Calculated properties

PBEsol on HSE06 geometries predicts that a Be dopant on an Al site adjacent to a missing N atom (Be<sub>Al</sub>–v<sub>N</sub>) in wurtzite aluminium nitride (charge -1, spin 1/2, about Cs symmetry, nucleus: Al with 4 N at 1.86 to 1.91 Å, 5.86 Å from the atom with the most spin, mean of 2 alike) (remark: the isotropic part lacks core polarization) has an isotropic ²⁷Al hyperfine coupling a of 15.7 MHz and an axial ²⁷Al hyperfine coupling b (A∥ = a + 2b) of 1.43 MHz.
PBEsol on HSE06 geometries gives the Au interstitial (Au<sub>i</sub>) in α-aluminum(III) oxide (charge 0, spin 1/2, about C1 symmetry, nucleus: Al with 5 O at 1.77 to 2.10 Å, 2.41 Å from the atom with the most spin) (remark: this charge is never the stable one; the isotropic part lacks core polarization) an isotropic ²⁷Al hyperfine coupling a of 83.3 MHz and an axial ²⁷Al hyperfine coupling b (A∥ = a + 2b) of 4.53 MHz.